PBEsol + Landauer transport gives the Si-terminated fluorite CoSi2(111) / 3.3 N atoms per nm² / Si-terminated fluorite CoSi2(111) junction (listed from the bottom up, close-packed rows parallel, the two leads aligned) (remark: the same calculation in r2SCAN missed its lab check on sharp joins of pure metals; an idealized interface; may not be converged; a lower structure may exist) a specific resistance of 1.36 fΩ m², a mean electron reflection probability of 53.2 % and a Landauer conductance per area of 0.3917 ×10¹⁵ S/m².
rev-vdW-DF2//r2SCAN+rVV10 predicts that the reaction [C5H5N]* + Ru(chd)(CO)3 → [C5H5N]Ru(chd)(CO)2* + CO (Ru(chd)(CO)3 = tricarbonyl(1,3-cyclohexadiene)ruthenium) at a full inhibitor layer of pyridine (bound by pyridine → pyridine*; 2.5 per nm²) on bare Ru(0001) slab (surface cell area 1.57 nm²) (remark: not checked against measurements) has a transition-state energy (relative to the separated reactants) of 1.11 eV, an activation barrier (from the adsorbed state) of 1.69 eV, a reaction energy (from the separated reactants to the adsorbed products) of 0.70 eV and a reaction energy (from the separated reactants to the separated products) of 0.81 eV.
B2GP-PLYP-D3(BJ)//ωB97X-D3(BJ) predicts that the gas-phase ion-pair formation e⁻ + Co(tmeda) → Co⁻ + tmeda⁺ + e⁻ (tmeda: tetramethylethylenediamine) (remark: not checked against measurements; a ground state's spin is unsure; an electronic state is unsure) has a thermochemical threshold energy at 0 K of 6.74 eV.
ωB97M-V//r2SCAN+rVV10 predicts that the reaction Ba* + 2 F* + HI(g) → Ba vacancy + BaFI(g) + HF(g) at a top Ba atom (originally bonded to 7 F) on BaF2(111) surface (1.48 nm² supercell) (remark: r2SCAN+rVV10 missed its lab check on which materials etch) has an overall reaction energy per atom removed of 5.70 eV.
ωB97M-V/SMD//B3LYP-D4 gives the third transition state in the aqueous cleavage of the Si-O bond of Si(OH)3-OGe(OH)3 (a cluster model of SiGe's oxide) by HF (3 further explicit waters, etchant at 1 mol/L, associative path; at this point: Si-O breaks) a Si-O Wiberg bond order (bond to the leaving group) of 0.23, an intrinsic atomic orbital charge on the central Si of 1.95 e and an intrinsic atomic orbital charge on the leaving O of -0.83 e.
r2SCAN-D4//PBE0-D3(BJ) predicts that the gas-phase reaction TaMe5 + HF → TaMe4F + CH4 has a reaction enthalpy at 298 K of -219.5 kJ/mol.
rev-vdW-DF2//r2SCAN+rVV10 gives an inhibitor layer of (dimethylamino)trimethylsilane (bound by SiMe3(NMe2) → SiC5H14N* + ½ H2) on bare Mo(110) (1.54 nm² cell) (remark: r2SCAN+rVV10 missed its lab check on layers' densities and losses) a reaction energy per added molecule (from 0 to 0.7 per nm²) of -1.46 eV, a reaction energy per added molecule (from 0.7 to 1.3 per nm²) of -1.21 eV, a reaction energy per added molecule (from 1.3 to 2 per nm²) of -1.09 eV and a reaction energy per added molecule (from 2 to 2.6 per nm²) of -0.25 eV.
HSE gives V_O with added Se near the a-SiO2/a-InGaZnO4 interface (model 2) (1.2 Å from interface 1 on the amorphous InGaZnO4 side) (remark: one site in one model; this method missed its lab check) an isotropic Se-77 hyperfine coupling of the atom with the most spin (charge state +1) of 232.8 MHz.